LaRuSi (space group P4/nmm) | r2SCAN meta-GGA | shear modulus 41 GPa | modulus of elasticity 103 GPa
GdFe2B2 (space group I4/mmm) | r2SCAN meta-GGA | shear modulus 78.1 GPa | modulus of elasticity 197 GPa
InPt2Y2 (space group P4/mbm, tetragonal) | r2SCAN meta-GGA | shear modulus 38 GPa | modulus of elasticity 101 GPa
SnCuY (space group P63mc, hexagonal) | r2SCAN meta-GGA | shear modulus 57.7 GPa | modulus of elasticity 141 GPa